Crystal & Space group & System & Functional & Result \\
\hline
ZnTl2SnAs4 & I-42m & on the lattice of ZnTl2SnP4 & HISS & calculated Eg^dir 0.582 eV \\
ZrRb2Cl2Br4 & No. 12 & ε_[010] = -1%, uniaxial & DFT-PBEsol & cell volume per atom 31.4 Å3/atom \\
K2CaH3F & Immm & +0.5% biaxial strain in the (001) plane & DFT-HSE06 & calculated bandgap energy 4.42 eV \\
tetragonal PtS & - & ε_[100] = -1%, uniaxial & DFT-PBEsol & lowest zone-center optical phonon frequency (negative if imaginary) 107.4 cm^-1; direction-averaged lattice contribution to the thermal conductivity at room temperature 59.50 W/m-K; in-plane (⊥ c) lattice thermal conductivity at room temperature 59.23 W/m-K; c-axis κ_lat at room temperature 60.06 W/m-K; isotopically pure lattice thermal conductivity κ_pure at room temperature, averaged over x, y and z 61.86 W/m-K \\